First-principles data

orthorhombic W$_{2}$Co$_{2}$BP in Pmn2$_{1}$, (010) slab, t$_{film}$ = 17.5 Å by PW91 => calculated band gap 0.00 eV